Calculated properties

Crystal & Symmetry & Functional & Result \\
\hline
hexagonal SrCoOSe & P63mc, No. 186 & r2SCAN & density-of-states mass of conduction electrons 6.9 m_0; effective density of states at the conduction band edge at 300 K 4.5e+20 cm⁻³; energy of the next same-spin conduction band above the lowest conduction band 0.00 eV; hole effective mass 5.4 m_0; effective hole mass for density of states calculations 8.3 m_0; effective density of states in the valence band at 300 K 6e+20 cm⁻³ \\
rhombohedral Sn3PS4Cl3 & R3, No. 146 & r2SCAN+rVV10 & density-of-states mass of conduction electrons 5.2 m_0; effective density of states at the conduction band edge at 300 K 2.9e+20 cm⁻³; energy separation to the next conduction band 0.35 eV; hole effective mass 0.87 m_0; effective hole mass for density of states calculations 5.2 m_0; effective density of states in the valence band at 300 K 2.9e+20 cm⁻³ \\
orthorhombic CsMnCl3·2H2O & Pcca, No. 54 & r2SCAN+U & density-of-states mass of conduction electrons 0.45 m_0; effective density of states at the conduction band edge at 300 K 7.5e+18 cm⁻³; energy of the next same-spin conduction band above the lowest conduction band 0.18 eV; hole effective mass 19 m_0; effective hole mass for density of states calculations 15 m_0; effective density of states in the valence band at 300 K 1.5e+21 cm⁻³ \\
K5AuO2Se & P4/mmm & r2SCAN+rVV10 & density-of-states mass of conduction electrons 1.6 m_0; effective density of states at the conduction band edge at 300 K 5.1e+19 cm⁻³; energy separation to the next conduction band 2.23 eV; hole effective mass 3.4 m_0; effective hole mass for density of states calculations 6.3 m_0; effective density of states in the valence band at 300 K 3.9e+20 cm⁻³ \\
tetragonal Mg2CdZn2Te5 & I-4m2, No. 119 & r2SCAN+rVV10 & density-of-states mass of conduction electrons 0.16 m_0; effective density of states at the conduction band edge at 300 K 1.5e+18 cm⁻³; energy separation to the next conduction band 0.78 eV; hole effective mass 0.75 m_0; effective hole mass for density of states calculations 1.7 m_0; effective density of states in the valence band at 300 K 5.5e+19 cm⁻³ \\
monoclinic Mg2NbPt3Sb3 & Cc, No. 9 & r2SCAN & density-of-states mass of conduction electrons 0.54 m_0; effective density of states at the conduction band edge at 300 K 1e+19 cm⁻³; energy separation to the next conduction band 0.42 eV; hole effective mass 0.58 m_0; effective hole mass for density of states calculations 0.72 m_0; effective density of states in the valence band at 300 K 1.5e+19 cm⁻³ \\
monoclinic Ba2ZrS4 & P21/m, No. 11 & r2SCAN+rVV10 & density-of-states mass of conduction electrons 0.76 m_0; effective density of states at the conduction band edge at 300 K 1.7e+19 cm⁻³; energy separation to the next conduction band 0.50 eV; hole effective mass 1.5 m_0; effective hole mass for density of states calculations 2.1 m_0; effective density of states in the valence band at 300 K 7.9e+19 cm⁻³ \\
orthorhombic Ag2AuPS4 & Fmm2, No. 42 & r2SCAN & density-of-states mass of conduction electrons 0.30 m_0; effective density of states at the conduction band edge at 300 K 4.1e+18 cm⁻³; energy separation to the next conduction band 1.24 eV; hole effective mass 1.0 m_0; effective hole mass for density of states calculations 1.2 m_0; effective density of states in the valence band at 300 K 3.3e+19 cm⁻³ \\
orthorhombic InNb2F11 & Ibam, No. 72 & r2SCAN & density-of-states mass of conduction electrons 6.2 m_0; effective density of states at the conduction band edge at 300 K 3.9e+20 cm⁻³; energy separation to the next conduction band 0.00 eV; hole effective mass 4.3 m_0; effective hole mass for density of states calculations 4.9 m_0; effective density of states in the valence band at 300 K 2.7e+20 cm⁻³ \\
monoclinic Na2ZrGeSe4 & P2/m, No. 10 & r2SCAN & density-of-states mass of conduction electrons 1.2 m_0; effective density of states at the conduction band edge at 300 K 3.5e+19 cm⁻³; energy separation to the next conduction band 1.10 eV; hole effective mass 0.55 m_0; effective hole mass for density of states calculations 1.1 m_0; effective density of states in the valence band at 300 K 3e+19 cm⁻³ \\
orthorhombic potassium hydroxide (KOH) & Cmc21, No. 36 & r2SCAN & density-of-states mass of conduction electrons 0.46 m_0; effective density of states at the conduction band edge at 300 K 7.9e+18 cm⁻³; energy separation to the next conduction band 1.99 eV; hole effective mass 2.8 m_0; effective hole mass for density of states calculations 5.0 m_0; effective density of states in the valence band at 300 K 2.8e+20 cm⁻³ \\
trigonal K3CaMn2Br9 & P-3m1, No. 164 & r2SCAN+U+rVV10 & density-of-states mass of conduction electrons 0.84 m_0; effective density of states at the conduction band edge at 300 K 1.9e+19 cm⁻³; energy of the next same-spin conduction band above the lowest conduction band 0.02 eV; hole effective mass 3.0 m_0; effective hole mass for density of states calculations 6.8 m_0; effective density of states in the valence band at 300 K 4.5e+20 cm⁻³ \\
brannerite-type magnesium metavanadate & - & r2SCAN & density-of-states mass of conduction electrons 11 m_0; effective density of states at the conduction band edge at 300 K 9.4e+20 cm⁻³; energy separation to the next conduction band 0.00 eV; hole effective mass 2.1 m_0; effective hole mass for density of states calculations 6.9 m_0; effective density of states in the valence band at 300 K 4.5e+20 cm⁻³ \\
triclinic C9H8Cl3NO2 & P-1, No. 2 & r2SCAN+rVV10 & density-of-states mass of conduction electrons 6.2 m_0; effective density of states at the conduction band edge at 300 K 3.9e+20 cm⁻³; energy separation to the next conduction band 0.01 eV; hole effective mass 10 m_0; effective hole mass for density of states calculations 9.3 m_0; effective density of states in the valence band at 300 K 7.1e+20 cm⁻³ \\
C-type indium metaphosphate & - & r2SCAN & density-of-states mass of conduction electrons 0.58 m_0; effective density of states at the conduction band edge at 300 K 1.1e+19 cm⁻³; energy separation to the next conduction band 0.95 eV; hole effective mass 10 m_0; effective hole mass for density of states calculations 7.9 m_0; effective density of states in the valence band at 300 K 5.5e+20 cm⁻³ \\
NiHfF6 & Fm-3m & r2SCAN+U & density-of-states mass of conduction electrons 44 m_0; effective density of states at the conduction band edge at 300 K 7.3e+21 cm⁻³; energy of the next same-spin conduction band above the lowest conduction band 0.00 eV; hole effective mass 15 m_0; effective hole mass for density of states calculations 33 m_0; effective density of states in the valence band at 300 K 4.7e+21 cm⁻³ \\